Simulation summary

With HSE06, we obtain for Cs4AsH (space group C2/c) a computed minimum direct energy gap of 0.90 eV, a theoretical density of 3.60 g cm⁻³ and an E$_{compound}$ − E$_{competing}$ phases of 50 meV/atom.
Calculations on Al$_{5}$Sb$_{3}$Te$_{3}$ (space group No. 25) with the RPA on formation and cohesion (on r2SCAN's orbitals) yield an atomisation energy per atom within the random phase approximation (RPA) of 3.27 eV per atom and a formation energy from exact exchange plus RPA correlation (EXX+RPA) of -0.46 eV per atom.